{"compound": "tetragonal VPt2Zn", "space_group": "P4/mmm", "method": "r²SCAN", "V-3d N(E_F) per eV per V atom": 0.79, "Pt-5d N(E_F) per eV per Pt atom": 0.22, "Zn-3d N(E_F) per eV per Zn atom": 0.006}
{"compound": "SrAg3In2", "space_group": "P63/mmc", "method": "r²SCAN", "Sr-4d N(E_F) per eV per Sr atom": 0.53, "Ag-4d N(E_F) per eV per Ag atom": 0.047, "In-5s N(E_F) per eV per In atom": 0.048, "In-5p N(E_F) per eV per In atom": 0.62}
{"compound": "orthorhombic SrCuMnTe3", "space_group": "Cmcm", "method": "r2SCAN+rVV10", "Sr-4d N(E_F) per eV per Sr atom": 0.13, "Cu-3d N(E_F) per eV per Cu atom": 0.27, "Mn-3d N(E_F) per eV per Mn atom": 0.24, "Te-5s N(E_F) per eV per Te atom": 0.010, "Te-5p N(E_F) per eV per Te atom": 0.61}
{"compound": "TaW3Mo4", "space_group": "Pmmm", "method": "r²SCAN", "Ta-5d N(E_F) per eV per Ta atom": 0.23, "W-5d N(E_F) per eV per W atom": 0.25, "Mo-4d N(E_F) per eV per Mo atom": 0.49}